Simulation summary

Calculations on MnAlSn intermetallic in P4/nmm, #129 with GGA-PBEsol yield a D(E) averaged from about 0.2 eV below to about 0.2 eV above E_F of 0.638 states/eV per atom, a Voigt–Reuss–Hill shear modulus of 57.03 GPa, a modulus of elasticity (Hill average) of 142.1 GPa, a C11 of 158.8 GPa, a C12 of 81.44 GPa and a C13 of 44.25 GPa.